Computed values

formula  space group  theory  remark  resistivity–mean free path product for transport along a, constant-λ approximation [×10⁻¹⁶ Ω m²]  ρ₀λ product along b (constant mean free path approximation) [×10⁻¹⁶ Ω m²]  ρ₀λ product along c (constant mean free path approximation) [×10⁻¹⁶ Ω m²]  ρλ averaged over directions at constant λ [×10⁻¹⁶ Ω m²]
Ca2MgPt2  Immm  PBEsol  not checked against measurements  13.0  12.7  19.8  14.5